First-principles data

We ran PBE on ilmenite-type NiTiO$_3$ and found that its maximum spin magnetic moment on a single atom is 1.519 μB. When it is measured, the ordered moment is 2.2 μB (trigonal, for Ni, 4.2 K). We ran LDA on a Zn dopant on a Sn site ($\mathrm{Zn_{Sn}}$) in hexagonal Cu$_3$Sn (P6$_3$/mmc, #194) (1 out of 6) and found that its near-Fermi-level density of states (DOS, window half-width ≈ 0.4 eV) is 0.283 states/eV per atom. When Th3Si2 (P4/mbm) is calculated with SevenNet-0 (machine-learned potential), the formation energy is -0.65 eV atom⁻¹. In the lab, Th3Si2 (P4/mbm) shows a formation enthalpy of -279.6 kJ/mol (298 K). We ran PET-OMat-S+D3(BJ) (machine-learned potential) on tetragonal LaZnSbO (P4/nmm, #129) and found that its cell volume per atom is 20.6 Å³ per atom. We ran PBEsol on triclinic W$_6$Mo (P$\bar{1}$, #2) and found that its near-Fermi-level density of states (DOS, window half-width ≈ 0.4 eV) is 0.507 states/eV per atom. We ran PBE0@PBE on a free-standing 2D crystal of monoclinic HfS$_3$ (P2$_1$/m, #11) (2L) and found that its valence band maximum below the vacuum level is 6.82 eV. When hexagonal WSiC$_2$ (P6$_3$mc, #186) is calculated with PET-MAD-S 1.6 (machine-learned potential), the G$_{Hill}$ is 110.2 GPa, the E$_{Hill}$ is 286.8 GPa, the C11 is 394.1 GPa, the C12 is 151.5 GPa, the C13 is 142.4 GPa and the C33 is 513.8 GPa. When the (001) facet of orthorhombic CdAs (Pbca, #61) (8.0 Å thick film) is calculated with rev-vdW-DF2 (remark: doubtful: it includes the strain energy of another functional's geometry), the γ$_{surf}$ is 0.54 J/m².